Simulation summary

Task: estimate the DFT-LDA result for SrCaRu4P4 [Cmmm, No. 65].
Answer: transverse speed of sound in a polycrystal 3.499 km/s and elastic Debye temperature 455.5 K

Q: What does HSE06 hybrid DFT give for Mn3W3Si2 [R32, No. 155]?
A: The transverse speed of sound in a polycrystal is 3.377 km/s and the elastic Debye temperature is 480.5 K.